First-principles data

PBEsol run on SrCu3 (space group R-3m, #166), (11-20) surface plane, d_slab = 8.3 Å finished: work function Φ = 3.53 eV
PBEsol run on Ni8Ga2Sb, (001) film, about 11 Å thick (on the ordered crystal's own axes) finished: work function Φ = 4.64 eV
r2SCAN+SOC run on Zr4GeSi (space group P4/mcc, #124), (101) surface plane, d_slab = 8.3 Å finished: work function Φ = 3.34 eV
HSE06 run on Ti2Nb2CN3 (space group P4/mmm, #123), (110) surface plane, d_slab = 6.5 Å finished: work function Φ = 2.79 eV
PBEsol run on W3MoC4 (space group Imm2), (100) surface, 5.8 Å film finished: work function Φ = 4.62 eV
rev-vdW-DF2 run on Y4Ru3Ni, (100) film, about 7 Å thick ({110} on the underlying cubic axes) finished: work function Φ = 4.01 eV
BEEF-vdW run on Nb2WSi2 (space group P4/mbm, #127), (100) surface plane, d_slab = 9.8 Å finished: work function Φ = 4.59 eV
PBEsol run on AlNbC2 (space group R-3m, #166), (11-20) surface plane, d_slab = 4.7 Å finished: work function Φ = 4.46 eV